Computed values

compound & symmetry & system & method & calculated band gap [eV] & experimental value \\
\hline
TaO & P4/nmm & - & DFT-HSE06 & 0.00 & - \\
Cu5Zn4In & P4/mmm & +1.6% axial strain in the [110] direction & DFT (LDA) & 0.00 & - \\
Hf3VTe8 & R-3m & - & HSE06+D3(BJ) & 0.00 & - \\
TaHf2Cr4Mo & Pmmm & - & DFT-PBEsol & 0.00 & - \\
Mg3Cd3S4Se2 & P3m1 & (0001) in-plane biaxial strain of +3%, no out-of-plane cell relaxation & GLLB-SC & 2.64 & - \\
Cd3Sn3S4Se2 & C2/m & - & DFT-HSE06 & 0.60 & - \\
Hf3Sc3Ru4Ir2 & P4/mmm & - & r²SCAN-L & 0.00 & - \\
C2N2S3 & Pnma & under an applied pressure of 6 GPa & rev-vdW-DF2 & 2.09 & - \\
ordered Hf0.5Zr0.5O2 & Pm & - & HSEsol & 5.21 & - \\
Ti2Rh & I4/mmm & under an applied pressure of 5 GPa & DFT-HSE06 & 0.00 & Ti2Rh (phase not stated) at ambient pressure: band gap 0 eV (a metal, no gap) \\
NaMnBi & P4/nmm & - & DFT-HSE06 & 1.21 & - \\
Hf2RuAl3 & P63/mmc & +1.2% axial strain in the [11-20] direction & HSEsol & 0.00 & - \\
TiGe2 & I4/mmm & on the lattice of WGe2 & DFT-HSE06 & 0.00 & unstrained TiGe2 (Fddd): band gap 0 eV (metallic, no gap) \\
Ta10Si6C & P-31m & - & vdW-DF3-opt1 & 0.00 & - \\
BaPbGe2O6 & Fm-3m & using the SrPbGe2O6 cell parameters & MS2 & 0.00 & - \\
Hf2V3Cu & R-3m & - & DFT-r2SCAN & 0.00 & - \\
Po3AsP & P2/c & (100) in-plane biaxial strain of +2.25%, no out-of-plane cell relaxation & r²SCAN+D3(BJ) & 0.00 & - \\
YTeF & P63/mmc & +3.6% axial strain in the [11-20] direction & DFT-HSE06 & 1.13 & - \\
TaCr2AlC2 & P63/mmc & - & PBEsol+DMFT & 0.00 & - \\
Pt3Ni4Cu & I4/mmm & at 15 GPa & DFT-HSE06 & 0.00 & - \\
Ba3SrNi2Bi2O12 & P-4m2 & - & v2-sregTM & 0.00 & - \\
Mo2Cr3C2 & C2/m & +2.4% strain along [100], no Poisson relaxation & DFT-PBEsol & 0.00 & - \\
ordered Zr0.75Ti0.25As & P3m1 & under an applied pressure of 7.5 GPa & DFT-HSE06 & 0.00 & - \\
Zr2FeAl3 & R-3m & AFM ↑↑↓↓ & DFT-r2SCAN & 0.00 & - \\